Simulation summary

According to N12, a (001) surface slab of CaPd2Sn (approximately 11 Å thick, indexed in the ordered unit cell, with Mg on the outermost Ca sites) has a calculated energy band gap of 0.00 eV.
At the HSE06 level, the (100) facet of Pt4CuSn (C2/m, monoclinic) (film thickness 4.4 Å) shows a calculated energy band gap of 0.00 eV.